DFT results

We ran vdW-DF on the iron metagermanate clinopyroxene(110) surface (13.0 Å slab) and found that its valence band maximum below the vacuum level is 4.7 eV.
We ran optB86b-vdW on a sheet of InSbS [C2/m] (2 layers) and found that its valence band maximum below the vacuum level is 5.4 eV.
We ran PBEsol+D3(BJ) on the SnRbCl₂I(110) surface [P2₁/m] (9.2 Å slab) and found that its valence band maximum below the vacuum level is 6.2 eV.
When the (110) surface of ZrSnS4 [Imma] (7.7 Å film) is calculated with HSE03, the valence band maximum below the vacuum level is 6.7 eV.
When the InHg₂CuSe₄(010) surface [Cm] (10.5 Å slab) is calculated with PBEsol+D3, the valence band maximum below the vacuum level is 4.8 eV.
We ran r2SCAN+D3(BJ) on the (110) surface of Fr3IrF6 [Fm-3m] (6.8 Å film) (remark: doubtful: the cells may differ in a second way, such as a distortion that only some of them made, so their differences needn't come from the stated change) and found that its valence band maximum below the vacuum level is 3.4 eV.
We ran HSE on the IrCs₂OCl₅(001) surface [Cmcm] (17.3 Å slab) and found that its valence band maximum below the vacuum level is 7.2 eV.
When the (100) surface of CdHgSSe [Pmn21] (6.3 Å film) is calculated with HSE, the valence band maximum below the vacuum level is 6.3 eV.